First-principles data

ZrSiC₂ (P3m1) was studied in r²SCAN, where its ΔHf equals -0.1 eV per atom.
Within PBE, V₃NbN₄ (Pm3̄m) is found to have a ΔHf of -1.0 eV per atom.